Simulation summary

We ran LAK ΔSCF on r2SCAN geometries on an O atom (neighbours Ga at 1.93 Å (which has 6 O), Ga at 1.99 Å (5 O), Ga at 2.16 Å (5 O), Ga at 2.20 Å (3 O); 2.96 Å from the defect) at an O vacancy holding one H (charge -1; as H on metal; the missing O was bonded to 1 In and 3 Ga; nearest metals Ga at 1.5 Å, Ga at 2.1 Å, Ga at 2.1 Å, In at 2.3 Å and In at 3.5 Å) in a-InGaO (In:Ga = 1:5) (remark: not checked against measurements; a learned potential made the glass; metals trap two of the electrons, and in HSE06 such forms are almost never as stable as charge +1; without the cell's charged background, about 0.2 eV higher per unit of positive charge) and found that its O 1s core-level binding energy shift relative to the O average in the defect-free film is -0.23 eV.
When an O atom (bonded to 2 Ga and 1 Zn at 1.88 to 1.96 Å) in a-GaZnO (Ga:Zn = 1:1) (quenched structure 1, no defects) is calculated with HSE06 on r2SCAN geometries (remark: such values missed their lab check; a learned potential made the glass), the NQCC C_Q for ¹⁷O is 4.42 MHz.